Simulation summary

At the PBE level, ScGaN$_{2}$ in R$\bar{3}$m, No. 166 (keeping the ScAlN$_{2}$ lattice) shows a Voigt–Reuss–Hill shear modulus of 151.9 GPa, a Hill-averaged Young's modulus of 381.6 GPa, a C11 of 492.0 GPa, a C12 of 162.7 GPa and a C13 of 132.4 GPa.
According to PBEsol, Cd$_{5}$S$_{3}$Se$_{2}$ in R3m, No. 160 (-0.5% (11$\bar{2}$0) biaxial strain) has a unit-cell edge length a of 4.178 Å, a c-axis length of 51.13 Å, a theoretical density of 5.231 g cm⁻³, an average nearest-neighbor distance of 2.538 Å, a minimum first-shell distance around Se of 2.601 Å and a first-shell Se bond distance (max.) of 2.629 Å.